Simulation summary

| compound | symmetry | functional | result |
|---|---|---|---|
| BiAs₃ | Pmm2, No. 25 | r2SCAN+rVV10 | field gradient Vzz (Bi) 14.6 ×10²¹ V/m²; field gradient's asymmetry (Bi) 0.12; quadrupole coupling size (Bi) 149 MHz; highest NQR line (Bi) 24.8 MHz |
| MgPt₅Si | P4/mmm, No. 123 | r²SCAN | resistivity times mean free path along worst axis 10.5 ×10⁻¹⁶ Ω m² |